DFT results

crystal & space group & system & theory & result \\
\hline
SnTiHf$_{2}$S$_{8}$ & - & two-dimensional (2D) nanosheet, +1.5% in-plane uniaxial strain perpendicular to the shortest lattice vector, other dimensions fixed & PBEsol & E(ε) − E(0) 1.671 meV per atom; 2D uniaxial stress σ (positive in tension) 1.053 N/m \\
ZnMgGe$_{2}$O$_{6}$ & R3 & +2.4% [11-20] uniaxial strain, lateral dimensions fixed & MACE-MPA-0 (machine-learned potential) & E(ε) − E(0) 5.685 meV per atom; σ (uniaxial, tension positive) 7.277 GPa \\
HfSiO4 & P-6m2 & +1% biaxial strain in the (10-10) plane & r²SCAN+D3(BJ)-ATM & E(ε) − E(0) 1.669 meV per atom; mean in-plane stress (negative in compression) 1.183 GPa \\
fluorite-type strontium dichloride & - & (001) plane strained biaxially by +2%, remaining dimensions unchanged & CHGNet 0.3.0 (machine-learned potential) & E(ε) − E(0) 5.351 meV per atom; mean in-plane stress (negative in compression) 1.508 GPa \\
Al$_{6}$Sb$_{5}$As & Pm & ε_[100] = -3%, uniaxial & PET-MAD-S 1.6 (machine-learned potential) & E(ε) − E(0) 5.803 meV per atom; σ (uniaxial, tension positive) -2.204 GPa \\
Ge$_{3}$Si$_{3}$N$_{8}$ & Pm & (100) biaxial strain, ε = +0.75% & PET-MAD-S 1.6 (machine-learned potential) & E(ε) − E(0) 1.561 meV per atom; mean in-plane stress (negative in compression) 2.949 GPa \\
Bi$_{2}$Se & P-3m1 & (10-10) plane strained biaxially by +2.4%, remaining dimensions unchanged & GFN1-xTB (tight binding) & E(ε) − E(0) -7.073 meV per atom; mean in-plane stress (negative in compression) 1.275 GPa \\
PbHg2ZnTe4 & Pmm2 & +0.5% biaxial strain in the (001) plane & PBEsol & E(ε) − E(0) 0.137 meV per atom; mean in-plane stress (negative in compression) 0.138 GPa \\